Computed values

r²SCAN gives orthorhombic Ti₂Cr (space group Cmcm, #63) (at 8 GPa) an a of 3.024 Å, a length of lattice vector b of 12.57 Å, a c-axis lattice parameter of 4.510 Å, a D_calc of 5.724 g cm⁻³, a nearest-neighbor distance averaged over all atoms of 2.422 Å and a smallest first-neighbour distance of titanium of 2.413 Å.
r²SCAN predicts that triclinic InBiTa₂O₈ (space group P1̄, #2) has an a of 5.368 Å, a length of lattice vector b of 7.601 Å, a c-axis lattice parameter of 7.641 Å, a D_calc of 8.830 g cm⁻³, a nearest-neighbor distance averaged over all atoms of 1.982 Å and a mean In–neighbor distance (6 nearest neighbors) of 2.188 Å.
r²SCAN predicts that CaSn2 (space group P-3m1) (+4.5% uniaxial strain along [11-20]) has an a of 4.461 Å, a c-axis lattice parameter of 5.181 Å, a D_calc of 5.003 g cm⁻³, a nearest-neighbor distance averaged over all atoms of 3.003 Å, a smallest first-neighbour distance of calcium of 3.255 Å and a d_max from Ca to its first coordination shell of 3.277 Å.
As measured, unstrained Mg2Si (Fm-3m) has a = 6.34 Å (300 K). As measured, unstrained Mg2Si (antifluorite, Fm-3m) has a density of 2 g/cm³. r²SCAN predicts that Mg2Si (space group Fm-3m) (+1% biaxial strain in the (111) plane) has an a of 6.362 Å, a D_calc of 1.978 g cm⁻³, a nearest-neighbor distance averaged over all atoms of 2.733 Å, a smallest first-neighbour distance of silicon of 2.733 Å, a d_max from Si to its first coordination shell of 2.762 Å and an out-of-plane strain ε⊥ for the (111) orientation of -0.383 %.
r2SCAN+D3(BJ) predicts that trigonal Sn₂PtS₄Se₂ (space group P3m1, #156) has an a of 3.675 Å, a c-axis lattice parameter of 17.32 Å, a D_calc of 5.888 g cm⁻³ and a nearest-neighbor distance averaged over all atoms of 2.544 Å.
GGA-PBEsol gives orthorhombic CaMn₂NP (space group Cmcm, #63) an a of 3.561 Å, a length of lattice vector b of 10.29 Å, a c-axis lattice parameter of 6.743 Å, a D_calc of 5.242 g cm⁻³, a nearest-neighbor distance averaged over all atoms of 2.017 Å and a mean P–neighbor distance (6 nearest neighbors) of 2.307 Å.
r²SCAN gives monoclinic ordered LiInS₀.₅Te₁.₅ (space group C2, #5) an a of 13.64 Å, a length of lattice vector b of 6.369 Å, a c-axis lattice parameter of 6.233 Å, a D_calc of 4.495 g cm⁻³, a nearest-neighbor distance averaged over all atoms of 2.586 Å and a lattice angle β of the conventional cell of 116.0 deg.
r²SCAN predicts that Cs3RbBr4 (space group Cmmm) (+3% uniaxial strain along [001]) has an a of 10.02 Å, a length of lattice vector b of 14.43 Å, a c-axis lattice parameter of 5.257 Å, a D_calc of 3.515 g cm⁻³, a nearest-neighbor distance averaged over all atoms of 3.576 Å and a smallest first-neighbour distance of cesium of 3.608 Å.
rVV10 predicts that monoclinic NaCdI₃ (space group C2/m, #12) (remark: doubtful) has an a of 15.85 Å, a c-axis lattice parameter of 10.41 Å and a lattice angle β of the conventional cell of 99.72 deg.
Experimentally, Ag2FeSnS4 (hocartite, tetragonal, I-42m) has a density of 4.77 g/cm³. GGA-PBEsol gives Ag2FeSnS4 (space group Fmm2) an a of 7.754 Å, a length of lattice vector b of 7.763 Å, a c-axis lattice parameter of 11.60 Å, a D_calc of 4.934 g cm⁻³ and a nearest-neighbor distance averaged over all atoms of 2.334 Å.
r²SCAN gives rhombohedral Ti₃Mo₂Si₂C₇ (space group R3m, #160) (-0.75% biaxial strain in the (0001) plane) an a of 3.194 Å, a c-axis lattice parameter of 57.62 Å, a D_calc of 4.657 g cm⁻³, a nearest-neighbor distance averaged over all atoms of 1.960 Å, a smallest first-neighbour distance of titanium of 1.998 Å and a d_max from Ti to its first coordination shell of 2.104 Å.
r²SCAN predicts that triclinic ScBi₂SbS₆ (space group P1, #1) (+1.2% uniaxial strain along [001]) has an a of 8.069 Å, a length of lattice vector b of 8.100 Å, a c-axis lattice parameter of 8.250 Å, a D_calc of 4.849 g cm⁻³, a nearest-neighbor distance averaged over all atoms of 2.551 Å and a smallest first-neighbour distance of sulfur of 2.449 Å.